Computed values

AbA AbA-stacked MoS₂ bilayer at 0° twist, under a vertical pressure of 0.5 GPa, sites lettered from the bottom, anions in capitals / HSE06-D3(BJ) on r2SCAN+rVV10 geometries (remark: not checked against measurements; sensitive to the layer spacing, which this method didn't relax) / total energy (enthalpy under pressure) referenced to AbA BcB stacking: 131.84 meV per unit cell
R-stacked bilayer WSe₂ halfway between the AbA BcB and AbA CaC stackings, under a vertical pressure of 8 GPa, sites lettered from the bottom, anions in capitals / r2SCAN+rVV10 (remark: not checked against measurements) / total energy (enthalpy under pressure) referenced to AbA BcB stacking: 59.80 meV per unit cell / interlayer gap Δz between the interfacial atomic planes: 2.830 angstrom
a parallel bilayer of WS2 midway between AbA BcB and AbA CaC stacking, under a vertical pressure of 2 GPa, sites lettered from the bottom, anions in capitals / r2SCAN+rVV10 (remark: not checked against measurements) / total energy (enthalpy under pressure) referenced to AbA BcB stacking: 24.55 meV per unit cell / interlayer gap Δz between the interfacial atomic planes: 3.026 angstrom
a parallel bilayer of MoSe2 in AbA AbA stacking, under a vertical pressure of 1 GPa, sites lettered from the bottom, anions in capitals / r2SCAN+rVV10 (remark: not checked against measurements) / total energy (enthalpy under pressure) referenced to AbA BcB stacking: 106.75 meV per unit cell / interlayer gap Δz between the interfacial atomic planes: 3.714 angstrom
parallel bilayer of H-MoTe2 midway between AbA BcB and AbA CaC stacking, under a vertical pressure of 4 GPa, sites lettered from the bottom, anions in capitals / rev-vdW-DF2 (remark: not checked against measurements; sensitive to the choice of valence shells) / total energy (enthalpy under pressure) referenced to AbA BcB stacking: 60.10 meV per unit cell / interlayer gap Δz between the interfacial atomic planes: 3.180 angstrom